Calculated properties

| Formula | Space group | Case | Functional | Remark | Quadrupole coupling constant C$_{Q}$(²⁷Al) [MHz] | Voronoi spin population of the atom [electrons] |
|---|---|---|---|---|---|---|
| wurtzite aluminum nitride | No. 186 | aluminum-site tin ($\mathrm{Sn_{Al}}$), charge 0, spin 1/2, about Cs symmetry, nucleus: Al with 4 N at 1.89 to 1.90 Å, 5.24 Å from the atom with the most spin, mean of 2 alike | r²SCAN on HSE06 geometries | this charge is never the stable one | 1.67 | 0.003 |
| alpha-aluminum oxide | - | calcium–zirconium complex ($\mathrm{Ca_{Al}}$–$\mathrm{Zr_{Al}}$), charge -1, spin 1/2, about C3 symmetry, nucleus: Al with 6 O at 1.81 to 2.00 Å, 2.89 Å from the atom with the most spin, mean of 3 alike | r²SCAN on HSE06 geometries | - | 4.45 | 0.002 |